SrPt3Zn2 [P6/mmm] was studied in r²SCAN, where its ρ<sub>0</sub> × λ (∥ c) equals 8.014 10⁻¹⁶ Ω m². C<sub>2</sub>Ge<sub>5</sub>Sn [R3m] (biaxially strained by -0.75% in the (0001) plane) was studied in PET-OMAD-S (machine-learned potential), where its wavenumber of the lowest-lying optical phonon at the Brillouin zone centre (negative if imaginary) equals 46.18 cm-1. MnNNi<sub>2</sub>Sn [P4/mmm] was studied in MS0, where its DOS near E<sub>F</sub> (about ±0.4 eV) equals 0.374 states/eV per atom, its spin polarisation of the electronic states near the Fermi level equals 3.08 % and its largest single-site spin moment (m<sub>max</sub>) equals 2.927 μB. Rh<sub>3</sub>Sn<sub>2</sub>Y [P6mm] was studied in r²SCAN, where its ρ<sub>0</sub> × λ (∥ c) equals 10.19 10⁻¹⁶ Ω m².